[PBE] La2LuNbO7 (space group Ama2): calculated band gap E_g = 2.9 eV
[rev-vdW-DF2] ordered Nb0.5Ta0.5SSe (space group P3m1): N(E) within ~0.2 eV of E_F = 0.854 states/eV per atom
[PBEsol] cubic perovskite MoCaO3, lattice parameters set to SrMoO3 values: N(E) within ~0.2 eV of E_F = 0.363 states/eV per atom
[SevenNet-0 (machine-learned potential)] Ni12Fe3Mn (space group P4/mmm), (001) plane strained biaxially by +0.8%: V/N = 11 Å^3/atom
[PBE] SnTiBa2O6 (space group P4/mmm), [001] axis strained by +3%, remaining dimensions unchanged: mean nearest-neighbour (NN) spacing = 2.209 Å, smallest first-neighbour distance of barium = 2.897 Å, largest Ba–ligand distance in the first coordination shell = 2.950 Å
[SCAN] WMoSe3Te (space group P3m1) (remark: doubtful: it includes the strain energy of another functional's geometry): formation energy from the elements = -0.4 eV/atom
[PBE] ZnGaScO4 (space group R3m), uniaxially strained by -1.5% along [11-20]: length of lattice vector a = 3.314 Å, unit cell dimension c = 25.98 Å, ρ = 4.972 g/cc, mean nearest-neighbour (NN) spacing = 1.987 Å, smallest first-neighbour distance of zinc = 1.981 Å, largest Zn–ligand distance in the first coordination shell = 2.012 Å
[r2SCAN] Ba3Al2Sn2 (space group Immm), +2.4% biaxial strain in the (001) plane: N(E) within ~0.2 eV of E_F = 0.314 states/eV per atom, energy relative to the unstrained structure = 8.537 meV per atom, mean in-plane normal stress in the tension-positive convention = 1.619 GPa
[PBE] ZrSe2 (zirconium diselenide) (space group P42/nmc), 2 GPa: length of lattice vector a = 4.616 Å, unit cell dimension c = 6.656 Å, ρ = 5.835 g/cc, mean nearest-neighbour (NN) spacing = 2.685 Å, average distance from the Zr site to its 4 nearest neighbors = 2.685 Å; vs measured: ZrSe2 (hexagonal, P-3m1) at ambient pressure: density = 5.48 g/cm³
[PBEsol] InCoNi (space group P63/mmc), lattice parameters set to NiAuIn values: N(E) within ~0.2 eV of E_F = 1.601 states/eV per atom, electron spin polarization in an energy window around E_F = -65.06 %, maximum local spin moment = 1.419 μB
[PBE] ZrHf2O6 (space group P-3m1), 5 GPa: calculated band gap E_g = 3.6 eV
[MACE-MPA-0 (machine-learned potential)] AuNb (space group P4/nmm): V/N = 18 Å^3/atom
[PBEsol] NaAsSe2 (space group R-3m): lowest zone-centre optic mode frequency (negative when imaginary) = 86.03 cm⁻¹
[PBEsol] HfSiC2 (space group R3m) (remark: doubtful: the cell is unstable against strain in DFT): elastic constant C11 = 291.5 GPa, elastic constant C12 = 97.86 GPa, elastic constant C13 = 99.72 GPa, elastic constant C33 = 373.7 GPa, elastic constant C44 = -15.18 GPa
[PBEsol] Al2BiScO6 (space group R3) (remark: doubtful: it includes the strain energy of another functional's geometry): formation energy from the elements = -2.7 eV/atom
[PET-OMat-S (machine-learned potential)] FeCo (space group Pm-3m): speed of sound (longitudinal, polycrystalline) = 5.843 km/s, polycrystalline transverse sound velocity = 3.078 km/s, Debye temperature (elastic) = 454.1 K